Computed values

At the HSE03 level, tetragonal Ba₅SrLa₂In₈ (I4/mmm, #139) shows a calculated band gap of 0.0 eV.
At the BEEF-vdW level, cubic Cr₃Sn (Pm-3n, #223) shows a bulk modulus of 196 GPa.
According to GLLB-SC, rhombohedral C₅N₄ (R3c, #161) (under 1 GPa) has a calculated smallest direct gap of 8.684 eV.
At the DFT-HSE06 level, monoclinic Mg₂HfZrN₄ (P2/m, #10) (-2% biaxial strain parallel to (001)) shows a volume of 11 Å³ per atom.
At the optB88-vdW level, monoclinic SnGeSSe (P2₁/m, #11) (+1% biaxial strain parallel to (001)) shows a calculated smallest direct gap of 1.151 eV.
According to MACE-MPA-0 (machine-learned potential), BaLiNiF6 (C2) (remark: doubtful) has a bulk modulus of 45 GPa.
At the DFT-r2SCAN level, tetragonal Co₆LiZnGa₄ (I4/mmm, #139) (+0.5% biaxial strain parallel to (100)) shows a lattice constant c of 16.94 Å, a density of 8.556 g/cm³, a mean distance to the nearest neighbour of 2.426 Å, a shortest distance from Li to its first shell of neighbours of 2.461 Å, a longest distance from Li to its first shell of neighbours of 2.842 Å and a strain normal to the (100) plane of -0.294 %.
At the DFT-PBEsol level, monoclinic CsTlIn₂ICl₃ (Pm, #6) shows an elastic Debye temperature of 88.04 K.
According to TPSS, HfGeSi2O8 (P3) (+1.6% biaxial strain in the (0001) plane) has an energy relative to the unstrained cell of -0.309 meV/atom and a mean in-plane stress, positive in tension of 0.700 GPa.
At the DFT-PBEsol level, orthorhombic NbRu₂Al₆ (Fmmm, #69) shows a lattice constant a of 4.518 Å, a lattice constant b of 8.578 Å, a lattice constant c of 13.59 Å, a density of 5.763 g/cm³ and a mean distance to the nearest neighbour of 2.602 Å.
At the DFT (LDA) level, rhombohedral Mg₄RhPd₂Ag (R-3m, #166) (+1.5% biaxial strain parallel to (11-20)) shows a calculated band gap of 0.0 eV.
At the DFT-HSE06 level, tetragonal Sc₂FeGa₄Sn₂ (I4/mmm, #139) shows a density of states within about 0.2 eV of the Fermi level of 0.197 states/eV per atom.
According to SCAN+rVV10, hexagonal CoGaO₃ (P6₃/mmc, #194) has a hole mass (harmonic mean over directions) of 4.885 m_e.
At the vdW-DF2 level, tetragonal OCl₂ (I4₁/amd, #141) (under 2 GPa) shows a calculated smallest direct gap of 0.532 eV.
According to r2SCAN+rVV10, W2TiMoTe8 (P3m1) (-1.6% uniaxial strain along [1-100]) has a lattice constant a of 3.552 Å, a lattice constant c of 28.39 Å, a density of 8.121 g/cm³, a mean distance to the nearest neighbour of 2.727 Å, a shortest distance from Mo to its first shell of neighbours of 2.719 Å and a longest distance from Mo to its first shell of neighbours of 2.733 Å.
According to DFT (LDA), trigonal CaSn₂S₃ (P-3m1, #164) has a volume of 23 Å³ per atom.
According to DFT-r2SCAN, orthorhombic PdGe ((001) biaxial strain, ε_∥ = -3.6%, ε_⊥ = 0) has a density of states within about 0.2 eV of the Fermi level of 0.233 states/eV per atom, an energy relative to the unstrained cell of 45.42 meV/atom and a mean in-plane stress, positive in tension of -13.60 GPa.
According to DFT-PBEsol, tetragonal VGe₂ (I4/mmm, #139) has a density of states within about 0.2 eV of the Fermi level of 0.423 states/eV per atom, a mean Fermi velocity of 4.871 10⁵ m/s, a shear modulus (Hill average) of 114.1 GPa, a Young's modulus (Hill average) of 272.1 GPa, an elastic constant C11 of 233.1 GPa and an elastic constant C12 of 127.2 GPa.
At the r2SCAN+D3(BJ) level, XeF2 (I4/mmm) (-0.75% uniaxial strain along [001]) shows a hole mass (harmonic mean over directions) of 1.501 m_e.
At the DFT-r2SCAN level, tetragonal YMnCuP₂ (I-4m2, #119) (remark: not the ground state) shows a density of states within about 0.2 eV of the Fermi level of 0.412 states/eV per atom, a spin polarisation near the Fermi level of 1.32 % and a largest spin moment on one atom of 2.935 μB.
At the DFT-HSE06 level, tetragonal HfTiCu (P4/nmm, #129) shows a calculated band gap of 0.0 eV.
According to PET-OMat-S (machine-learned potential), YNi2Ge (P63/mmc) has a lowest optical phonon at the zone centre (negative if imaginary) of 85.75 cm⁻¹.
At the DFT-PBEsol level, tetragonal Mn₅Fe₂Pd₇ (P4/mmm, #123) (remark: not the ground state) shows an elastic constant C44 of 84.19 GPa and a largest spin moment on one atom of 3.950 μB.
At the DFT-PBEsol level, Ni5Cu7 (P3m1) (+1.2% biaxial strain in the (0001) plane) shows a volume of 11 Å³ per atom.